Calculated properties

When MoCl5 adsorbed at the bare (10-10) facet of GaN (associative (non-dissociative) adsorption at 1.01 nm⁻²) is calculated with rev-vdW-DF2//r2SCAN+rVV10 (remark: not checked against measurements; partly dissociated, with a bond stretched by over 18%; at best metastable, as a reacted form is lower in r2SCAN+rVV10), the adsorbate binding energy E_b (more negative = stronger binding) is -3.68 eV.
We ran optB88-vdW//rev-vdW-DF2 on O3 adsorbed on Ru(10-15) with a precoverage of 5.9 C2H5 nm⁻² (surface cell area 1.35 nm²) (remark: the same calculation in rev-vdW-DF2 missed its lab check on clean surfaces; includes a transfer of charge that depends on the cell, and is probably overstated; an adsorbed state may be short-lived; only a state on top of the layer, and a chemisorbed one may have been missed; it may split as it lands; the layer has a lower arrangement that the search missed; the search may have missed a lower arrangement of the layer) and found that its adsorption energy ΔE_ads (exothermic negative) is -0.92 eV.
We ran r2SCAN+rVV10//rev-vdW-DF2 on Ru(chd)(CO)3 adsorbed on Al-terminated RuAl(100) precovered with 1.9 CH3CH(CH2)CH3 per nm² (1.61 nm² cell, chd: 1,3-cyclohexadiene) (remark: the same calculation in rev-vdW-DF2 missed its lab check on clean surfaces) and found that its adsorption energy ΔE_ads (exothermic negative) is -1.43 eV and its change in E_ads with respect to the pristine surface (positive = less strongly bound) is -0.25 eV.
When F2/a-HfO2 (6.7 F nm⁻²) (associative (non-dissociative) adsorption at 0.84 nm⁻²) is calculated with rev-vdW-DF2//r2SCAN+rVV10 (remark: not checked against measurements; partly dissociated, with a bond stretched by over 18%; one small patch, and a learned potential made the glass; the surface is metastable, as it has a lower form; at best metastable, as a reacted form is lower in r2SCAN+rVV10), the adsorbate binding energy E_b (more negative = stronger binding) is -0.55 eV.
We ran r2SCAN+rVV10//rev-vdW-DF2 on WO2 adsorbed on Si-terminated tetragonal WSi2(112) precovered with 12.9 O per nm² (1.24 nm² cell) (remark: the same calculation in rev-vdW-DF2 missed its lab check on clean surfaces; the surface itself rearranges; the layer rearranges into a higher form than its reference, and a lower one may exist; may include a further rebuilding of the surface) and found that its adsorption energy ΔE_ads (exothermic negative) is -5.25 eV.
We ran r2SCAN+rVV10//rev-vdW-DF2 on Al(C2H5)3 on CH3-covered, Al-terminated Al3Ta(110) (CH3 coverage 7.2 nm⁻²) (surface cell area 1.4 nm²) (remark: the same calculation in rev-vdW-DF2 missed its lab check on clean surfaces; it may split as it lands; the layer has a lower arrangement that the search missed) and found that its adsorption energy ΔE_ads (exothermic negative) is -0.79 eV.
When Al(EtCp)I2 adsorbed on Al-terminated Ni2Al3(10-11) is calculated with RPBE//rev-vdW-DF2 (remark: the same calculation in rev-vdW-DF2 missed its lab check; an adsorbate's ring lies on the surface, and has nearly left its metal; some starts fell apart, so it may be short-lived), the adsorption energy ΔE_ads (exothermic negative) is -1.22 eV and the ΔE_f [Al(s), CH4(g), HI(g), H2(g) reference] is 4.87 eV.
We ran ωB97M-V//r2SCAN+rVV10 on EtOH adsorbed on hydroxylated monoclinic ZrO2(001), with 7.5 bridging OH per nm² (associative (non-dissociative) adsorption at 0.93 nm⁻²) (remark: not checked against measurements) and found that its adsorbate binding energy E_b (more negative = stronger binding) is -1.16 eV.
When atomic F adsorbate/Rh(100) system is calculated with RPBE//rev-vdW-DF2 (remark: the same calculation in rev-vdW-DF2 missed its lab check), the adsorption energy ΔE_ads (exothermic negative) is -3.53 eV and the formation energy relative to HF(g) and H2(g) is 0.15 eV.
We ran ωB97M-V//r2SCAN+rVV10 on CH4 adsorbed on InP(100)-(2×2), ending in P dimers with one H each (coverage 0.72 per nm², intact) (remark: not checked against measurements) and found that its adsorbate binding energy E_b (more negative = stronger binding) is -0.25 eV.
We ran ωB97M-V//r2SCAN+rVV10 on C2H4 on the pristine bixbyite Y2O3 (111) surface (associative (non-dissociative) adsorption at 0.52 nm⁻²) and found that its adsorbate binding energy E_b (more negative = stronger binding) is -0.63 eV.
When Al(CH3CH(CH2)CH3)3 adsorbed on Al-terminated θ-CuAl2(001) precovered with 7.1 Cl per nm² (surface cell area 1.83 nm²) is calculated with optB88-vdW//rev-vdW-DF2 (remark: the same calculation in rev-vdW-DF2 missed its lab check on clean surfaces; the surface itself rearranges; it may split as it lands), the adsorption energy ΔE_ads (exothermic negative) is -1.51 eV.
When Ni(dmap)2 adsorbed on Al-terminated NiAl(100) (dmap: 1-dimethylamino-2-propoxide) is calculated with rev-vdW-DF2 (remark: this method missed its lab check; a bond is so stretched that an adsorbate may be little more than its pieces), the adsorption energy ΔE_ads (exothermic negative) is -5.77 eV and the formation energy E_f with respect to solid nickel and gaseous CH4, H2O, NH3 and H2 is 4.05 eV.
We ran r2SCAN+rVV10//rev-vdW-DF2 on (CH3)2NNH2 adsorbed on Mo(110) with a precoverage of 10.7 NH nm⁻² (surface cell area 1.12 nm²) (remark: the same calculation in rev-vdW-DF2 missed its lab check on clean surfaces) and found that its adsorption energy ΔE_ads (exothermic negative) is -0.67 eV.
We ran ωB97M-V//r2SCAN+rVV10 on F2 adsorbate on the (110) face of fluorinated rutile TiO2, 5.2 terminal F/nm² and 5.2 bridging F/nm² (associative (non-dissociative) adsorption at 0.87 nm⁻²) (remark: not checked against measurements; depends on the slab's thickness; the surface is metastable, as it has a lower form; at best metastable, as a reacted form is lower in r2SCAN+rVV10) and found that its adsorbate binding energy E_b (more negative = stronger binding) is -0.12 eV.
When RhCl3 adsorbed on Si-terminated RhSi(011) (MnP type, axes b < a < c) carrying 8.2 preadsorbed I per nm² (surface cell area 1.58 nm²) is calculated with RPBE//rev-vdW-DF2 (remark: the same calculation in rev-vdW-DF2 missed its lab check on clean surfaces; the layer rearranges into a higher form than its reference, and a lower one may exist), the adsorption energy ΔE_ads (exothermic negative) is -0.18 eV.
We ran optB88-vdW//rev-vdW-DF2 on MoH2Cp2 adsorbed on Si-terminated tetragonal MoSi2(112) precovered with 4.8 I per nm² (surface cell area 1.65 nm²) (remark: the same calculation in rev-vdW-DF2 missed its lab check on clean surfaces; the surface itself rearranges; the layer rearranges into a higher form than its reference, and a lower one may exist) and found that its adsorption energy ΔE_ads (exothermic negative) is -0.88 eV.
We ran RPBE//rev-vdW-DF2 on Al(CH3)2Cl on Al/Sc-terminated Al3Sc(111) + 2.5 Me-amd/nm² precoverage (2.03 nm² cell, Me-amd: N,N'-dimethylacetamidinate) (remark: the same calculation in rev-vdW-DF2 missed its lab check on clean surfaces) and found that its adsorption energy ΔE_ads (exothermic negative) is 0.73 eV.
When Ir(acac)3 adsorbed on Ir(211) precovered with 2.2 Si per nm² (1.82 nm² cell, acac: acetylacetonate) is calculated with optB88-vdW//rev-vdW-DF2 (remark: the same calculation in rev-vdW-DF2 missed its lab check on clean surfaces), the adsorption energy ΔE_ads (exothermic negative) is -2.95 eV and the change in E_ads with respect to the pristine surface (positive = less strongly bound) is 0.38 eV.
We ran HSE06-D3//r2SCAN+rVV10 on MeOH adsorbed on Si(100)-(2×1), with one Br on each dimer atom (associative (non-dissociative) adsorption at 0.85 nm⁻²) (remark: not checked against measurements) and found that its adsorbate binding energy E_b (more negative = stronger binding) is -0.23 eV.
We ran rev-vdW-DF2 on Co(tmeda)Cl2 adsorbed on Si-terminated CoSi2(111) precovered with 5.4 CH3 per nm² (1.49 nm² cell, tmeda: tetramethylethylenediamine) (remark: this method missed its lab check on clean surfaces; the surface itself rearranges) and found that its adsorption energy ΔE_ads (exothermic negative) is -2.10 eV.
When H2 adsorbed on Al-terminated γ-TiAl(110) precovered with 4.4 N(CH3)2 per nm² (surface cell area 1.37 nm²) is calculated with r2SCAN+rVV10//rev-vdW-DF2 (remark: the same calculation in rev-vdW-DF2 missed its lab check on clean surfaces; the slab's lower magnetic state isn't used), the adsorption energy ΔE_ads (exothermic negative) is -0.07 eV and the change in E_ads with respect to the pristine surface (positive = less strongly bound) is -0.04 eV.
We ran r2SCAN+rVV10 on WF6 adsorbed at the bare (100) facet of TaC (associative (non-dissociative) adsorption at 0.78 nm⁻²) (remark: this method missed its lab check) and found that its adsorbate binding energy E_b (more negative = stronger binding) is -3.66 eV.
When adsorbed SiHCl3 on the Si-terminated (111) surface of C54-phase TiSi2 at a C6H6 precoverage of 1.7 nm⁻² (surface cell area 1.82 nm²) is calculated with rev-vdW-DF2 (remark: this method missed its lab check on clean surfaces; an adsorbed state may be short-lived), the adsorption energy ΔE_ads (exothermic negative) is -0.52 eV.